{"formula": "GeSi2N4", "sg": "P21/m", "xc": "r2SCAN meta-GGA", "lattice constant a [Å]": 7.727, "lattice constant b [Å]": 2.960, "lattice constant c [Å]": 7.762}
{"formula": "Co3Ga", "sg": "Fm-3m", "case": "Pd substituting for Co (next to 8 Co), 1 in 24", "xc": "r2SCAN meta-GGA", "lattice constant a [Å]": 5.701, "mean distance from the doped site to its 8 nearest neighbours [Å]": 2.550, "change in volume per atom [%]": 1.665}
{"formula": "tetragonal V2Pd9Ni", "sg": "No. 123", "xc": "r2SCAN meta-GGA", "lattice constant a [Å]": 3.856, "lattice constant c [Å]": 11.63}
{"formula": "triclinic Cd3Zn4Te7", "sg": "No. 1", "case": "point defect In_{Cd} (site 2 of 3), substituted fraction x = 1/6", "xc": "r2SCAN meta-GGA", "lattice constant a [Å]": 4.446, "lattice constant b [Å]": 7.726, "lattice constant c [Å]": 13.55, "mean distance from the doped site to its 4 nearest neighbours [Å]": 2.948, "change in volume per atom [%]": 1.341}
{"formula": "tetragonal MgLu2Ge2", "sg": "No. 127", "case": "point defect Ga_{Ge}, substituted fraction x = 1/12", "xc": "r2SCAN meta-GGA", "lattice constant a [Å]": 7.109, "lattice constant c [Å]": 4.143, "mean distance from the doped site to its 9 nearest neighbours [Å]": 2.872, "change in volume per atom [%]": 0.318}
{"formula": "Cs2CdGeO4", "sg": "I-4", "xc": "HSE06 hybrid DFT", "lattice constant a [Å]": 6.179, "lattice constant c [Å]": 8.308, "density [g/cm³]": 5.390, "mean distance to the nearest neighbour [Å]": 2.144, "mean distance from O to its nearest neighbour [Å]": 1.764}
{"formula": "cubic Cs2PoI6", "sg": "No. 225", "case": "point defect Bi_{Po}, substituted fraction x = 1/4", "xc": "r2SCAN meta-GGA", "lattice constant a [Å]": 11.98, "mean distance from the doped site to its 6 nearest neighbours [Å]": 3.051, "change in volume per atom [%]": -0.475}
{"formula": "tetragonal MgBi2O6", "sg": "No. 136", "case": "point defect Sb_{Bi}, substituted fraction x = 1/8", "xc": "r2SCAN meta-GGA", "lattice constant a [Å]": 4.821, "lattice constant c [Å]": 9.700, "mean distance from the doped site to its 6 nearest neighbours [Å]": 2.008, "change in volume per atom [%]": -1.522}
{"formula": "nine-layer rhombohedral barium ruthenate", "case": "point defect Se_{Ru} (site 1 of 2), substituted fraction x = 1/6", "xc": "r2SCAN meta-GGA", "lattice constant a [Å]": 5.744, "lattice constant c [Å]": 22.24, "mean distance from the doped site to its 6 nearest neighbours [Å]": 2.044, "change in volume per atom [%]": 2.740}
{"formula": "tetragonal Co2NiAg", "sg": "No. 123", "xc": "r2SCAN meta-GGA", "lattice constant a [Å]": 3.605, "lattice constant c [Å]": 3.850}
{"formula": "monoclinic ordered SnS1.25Se0.25Te0.5", "sg": "No. 6", "case": "point defect O_{S} (site 3 of 5), substituted fraction x = 1/10", "xc": "r²SCAN+D3(BJ)", "lattice constant a [Å]": 6.476, "lattice constant b [Å]": 3.741, "lattice constant c [Å]": 12.46, "mean distance from the doped site to its 3 nearest neighbours [Å]": 2.203, "change in volume per atom [%]": -1.941}
{"formula": "monoclinic ScSb3Se3Te3", "sg": "No. 8", "case": "point defect Bi_{Sb} (site 2 of 3), substituted fraction x = 1/9", "xc": "r²SCAN+D3(BJ)", "lattice constant a [Å]": 7.127, "lattice constant b [Å]": 4.116, "lattice constant c [Å]": 20.13, "mean distance from the doped site to its 6 nearest neighbours [Å]": 3.032, "change in volume per atom [%]": 0.637}
{"formula": "orthorhombic MoNiB2", "sg": "No. 62", "xc": "r2SCAN meta-GGA", "lattice constant a [Å]": 5.286, "lattice constant b [Å]": 3.109, "lattice constant c [Å]": 8.983}
{"formula": "monoclinic silicon (Si)", "sg": "No. 11", "xc": "HSE06 hybrid DFT", "lattice constant a [Å]": 6.618, "lattice constant b [Å]": 3.851, "lattice constant c [Å]": 14.74}
{"formula": "TaMo3S6Se2", "sg": "P-6m2", "case": "I substituting for Se, 1 in 8", "xc": "r²SCAN+D3(BJ)", "lattice constant a [Å]": 3.245, "lattice constant c [Å]": 25.08, "mean distance from the doped site to its 3 nearest neighbours [Å]": 2.807, "change in volume per atom [%]": 0.968}
{"formula": "tetragonal CaCoPdGe2", "sg": "No. 119", "xc": "DFT (PBEsol)", "lattice constant a [Å]": 4.073, "lattice constant c [Å]": 10.28}